* amorphous SiO₂ with 4.1 OH/nm², Mo(CO)6 adsorbed on a full inhibitor layer of butyltrihydroxysilane (bound by Si(nBu)(OH)3 + H* → SiC4H11O2* + H2O; 2.8 per nm²), 1.45 nm² cell: r2SCAN+rVV10 (remark: not checked against measurements; one patch of a glass that a learned potential made; the slab has a lower form) adsorption energy for molecular (undissociated) adsorption, negative if favourable -0.67 eV